r²SCAN+rVV10 run on gallium oxychloride(010) in Pca21 finished: γ_surf = 0.09 J/m²
HSE06 run on SnMg26As18 in R-3m finished: computed band gap = 1.60 eV